Task: estimate the PBEsol result for sodium metatantalate (Cmcm, #63).
Answer: calculated width of the largest electronic gap close to EF 2.381 eV and calculated HOMO-LUMO gap 2.381 eV
Experiment gives NaTaO3 (phase not stated) a band gap of 4.0 eV (powder, NiO-loaded photocatalyst).

Task: estimate the HSE06 result for TiWB2(010) surface (Pmc2_1, #26) (13.4 Å film).
Answer: DOS within ~0.2 eV of EF 0.261 states/eV per atom